| Compound | Space group | Functional | Remark | Result |
|---|---|---|---|---|
| CsLuS₂ (cesium lutetium sulfide) | R-3m, No. 166 | PBEsol | - | computed minimum direct band gap 2.561 eV |
| MgIn₂ intermetallic | C2/m, No. 12 | PET-OMat-S (machine-learned potential) | doubtful: it relaxed to a cell whose proportions differ from the given one's by over 8% | V/N 25.1 Å³ per atom |